[HSE06 ΔSCF on r2SCAN+rVV10 geometries] α-cristobalite SiO₂(101) surface with 4.9 single silanol groups per nm², C atom (in C8H19HfN2; bonded to H, N, C and Hf) of the adsorbed product of the step O-Hf(NEt2)3* → O-Hf(NEt2)(NEtCHMe)* + HNEt2 (earlier: Hf(NEt2)4 binds at O-H and loses NEt2 as HNEt2), 0.61 nm⁻² coverage (remark: its lab check passed, but had no case like this; the product may have lower forms): C 1s core-level binding energy (CLBE, from the surface's pre-adsorption vacuum level, aligned to one measured peak) = 288.84 eV